DFT results

With HSE06 on r2SCAN geometries, we obtain for an In atom (neighbours O at 2.06, 2.13, 2.17, 2.18, 2.28 and 2.42 Å; nearest metal In at 3.28 Å; 4.45 Å from the defect) at an O vacancy (charge +1; the missing O was bonded to 2 In and 2 Zn; nearest metals In at 1.8 Å, In at 2.1 Å, Zn at 2.2 Å, Zn at 2.3 Å and Ga at 3.4 Å) in amorphous InGaZnO4 of low density (5.24 g/cm³) (remark: a learned potential made the glass; this form is never the stable one in HSE06) a s-orbital spin population in the atom's PAW sphere of 0.002 electrons, a p-electron spin moment of the atom within its PAW sphere of 0.002 electrons and a local d spin magnetization in the PAW sphere of 0.001 electrons.